{"formula": "Ca₃PdPt₂Sr", "sg": "R3m", "xc": "DFT (LDA)", "remark": "doubtful: it includes the strain energy of another functional's geometry", "energy of mixing from Ca4Pt2Pd and Sr4Pt2Pd in the R-3m structure [meV/atom]": 1.571}